formula & space group & system & theory & remark & result \\
\hline
alpha-VSr2O4 & I4/mmm & (100) biaxial strain, ε = -1% & OFR2 & - & magnetic moment 0.13 μB per atom \\
FeCo3Pt & P21/m & +1.5% biaxial strain in the (001) plane, other dimensions held & HSE06 hybrid DFT & - & calculated band gap 0.00 eV \\
Ni5Mo & P-62m & P = 5 GPa & r2SCAN meta-GGA & - & lattice constant a 4.338 Å; lattice constant c 4.042 Å; density 9.817 g/cm³; mean distance to the nearest neighbour 2.473 Å; shortest distance from Mo to its first shell of neighbours 2.504 Å; longest distance from Mo to its first shell of neighbours 2.513 Å \\
ZrPt5Co2 & I4/mmm & - & SevenNet-l3i5 (machine-learned potential) & - & bulk modulus 233 GPa \\
C14H24N2NiO15P4 & C2/c & at 1 GPa & rVV10 & doubtful & longest distance from O to its first shell of neighbours 1.759 Å \\
ZrAl3-type Pd3Mn & - & (100) biaxial strain, ε = +1% & DFT (PBEsol) & - & magnetic moment 1.14 μB per atom \\
PbP2O6F2 & P-3 & - & DFT-LDA & doubtful & hole mass (harmonic mean over directions) 5.271 m_e \\
CdBa2H6 & I4/mmm & - & HSE06 hybrid DFT & doubtful: it includes the strain energy of another functional's geometry & formation energy -0.37 eV per atom \\
Ge2SeTe & - & two-dimensional (2D) nanosheet & DFT (PBEsol) & without LO-TO splitting & highest zone-center phonon 226 cm⁻¹ \\
HfCo2Sn & P42/mmc & - & r2SCAN meta-GGA & doubtful: it includes the strain energy of another functional's geometry & formation energy -0.22 eV per atom \\
C32H34N2O2S2 & P-1 & - & r2SCAN+rVV10 & doubtful & electron effective mass 2.66 electron masses \\
Sn2AuNi9 & P4/mmm & - & DFT-LDA & - & magnetic moment 0.00 μB per atom \\
Ni5Ti & C2/m & - & MEAM (force field) & - & bulk modulus 163 GPa \\
ZrPr2O2 & I4/mmm & - & DFT (PBEsol) & without LO-TO splitting & highest zone-center phonon 446 cm⁻¹ \\
Cd3Ir4Si & I4/mmm & - & r2SCAN+SOC & - & density of states within about 0.2 eV of the Fermi level 0.357 states/eV per atom \\
Li2CaPbCl6 & R3 & +3% uniaxial strain along [0001] & DFT (PBEsol) & - & volume 23.7 Å³ per atom \\